First-principles data

When tetragonal Zn₂Ni₄K₂O₇ [P4₂/mnm, No. 136] is calculated with PBE+U, the formation energy from the elements is -1.34 eV per atom.

When tetragonal Cu₂ClF [P4/mmm, No. 123] is calculated with GGA-PBEsol, the formation energy from the elements is -0.51 eV per atom.

We ran LDA on monoclinic PtHfSe₄ [C2/m, No. 12] and found that its formation energy from the elements is -0.76 eV per atom.

We ran PBE+D3(BJ) on hexagonal ordered In₀.₅Ga₀.₅Se [P6̄m2, No. 187] and found that its formation energy from the elements is -0.51 eV per atom.

We ran GGA-PBEsol on monoclinic W₂CoMnO₈ [P2, No. 3] and found that its formation energy from the elements is -1.86 eV per atom.

When monoclinic CuNaH₂O₂ [C2, No. 5] is calculated with GGA-PBE, the formation energy from the elements is -0.95 eV per atom.

We ran GGA-PBEsol on TiTaNb2Co4 [Amm2] and found that its formation energy from the elements is -0.22 eV per atom.

When trigonal SnFeN₂ [P3m1, No. 156] is calculated with r²SCAN (remark: doubtful: it includes the strain energy of another functional's geometry), the formation energy from the elements is 0.41 eV per atom.

We ran LDA on trigonal Ba₂GeTe₃ [P3̄m1, No. 164] (remark: doubtful: it includes the strain energy of another functional's geometry) and found that its formation energy from the elements is -1.13 eV per atom.

We ran GGA-PBEsol on rhombohedral ordered Si₀.₅Sn₀.₅ [R3m, No. 160] and found that its formation energy from the elements is 0.14 eV per atom.

When CrP (Pnma) is measured, the formation enthalpy is -106.7 kJ/mol (298 K). When CrP [F-43m] is calculated with GGA-PBEsol, the formation energy from the elements is 0.12 eV per atom.

We ran r2SCAN+SOC on tetragonal ThSbTe [P4/nmm, No. 129] and found that its formation energy from the elements is -1.21 eV per atom.

We ran revPBE on trigonal magnesium tin nitride [P3m1, No. 156] and found that its formation energy from the elements is -0.10 eV per atom.

When Ta2Mo2S7Se [P3m1] is calculated with PBE+D3(BJ), the formation energy from the elements is -1.03 eV per atom.

When orthorhombic GaInS₂Te [Imm2, No. 44] is calculated with LDA (remark: doubtful: it includes the strain energy of another functional's geometry), the formation energy from the elements is -0.60 eV per atom.

We ran SevenNet-0 (machine-learned potential) on orthorhombic PbLi₈GeO₈ [Amm2, No. 38] and found that its formation energy from the elements is -1.81 eV per atom.

When CsRbCl2 [P-3m1] is calculated with GGA-PBEsol, the formation energy from the elements is -1.97 eV per atom.

When rhombohedral ordered GeS₀.₅Se₀.₅ [R3̄m, No. 166] is calculated with LDA (remark: doubtful: it includes the strain energy of another functional's geometry), the formation energy from the elements is -0.28 eV per atom.

Experiment gives Ca2SiO4 (phase not stated) a formation enthalpy of -538 kcal/mol (298 K). When hexagonal C2S [P6₃mc, No. 186] is calculated with SevenNet-0 (machine-learned potential), the formation energy from the elements is -2.89 eV per atom.

When In2Ga2N3As [P3m1] is calculated with r2SCAN+D3(BJ), the formation energy from the elements is -0.15 eV per atom.

We ran PBE+D3(BJ) on monoclinic W₃VSe₆Te₂ [Pm, No. 6] and found that its formation energy from the elements is -0.45 eV per atom.

When cubic ordered GaSb₀.₂₅As₀.₇₅ [P4̄3m, No. 215] is calculated with rSCAN, the formation energy from the elements is -0.37 eV per atom.

We ran GGA-PBE on orthorhombic barium plumbate and found that its formation energy from the elements is -1.72 eV per atom.

When rhombohedral WTa₄C₅ [R3̄m, No. 166] is calculated with GGA-PBEsol, the formation energy from the elements is -0.49 eV per atom.

When monoclinic Ni₂RuPtSi₄ [Pm, No. 6] is calculated with SevenNet-0 (machine-learned potential), the formation energy from the elements is -0.60 eV per atom.

When rhombohedral iron palladium [R3̄m, No. 166] (spins ferromagnetic) is calculated with GGA-PBEsol, the formation energy from the elements is 0.04 eV per atom.

When TeSi3O8 [C2] is calculated with r²SCAN (remark: doubtful: it includes the strain energy of another functional's geometry), the formation energy from the elements is -2.41 eV per atom.

We ran GGA-PBEsol on rhombohedral CoPdSe₂ [R3̄m, No. 166] (remark: doubtful: it includes the strain energy of another functional's geometry) and found that its formation energy from the elements is -0.15 eV per atom.

When RbKMnF5 [C2/m] is calculated with PBE+U, the formation energy from the elements is -2.97 eV per atom.

We ran LAK on tetragonal YScN₂ [P4/mmm, No. 123] (remark: doubtful: it includes the strain energy of another functional's geometry) and found that its formation energy from the elements is -1.89 eV per atom.

When SrSnTe3 [P63/mmc] is calculated with GGA-PBE, the formation energy from the elements is -0.52 eV per atom.

When trigonal MoW₂S₆ [P3m1, No. 156] is calculated with LDA (remark: doubtful: it includes the strain energy of another functional's geometry), the formation energy from the elements is -1.05 eV per atom.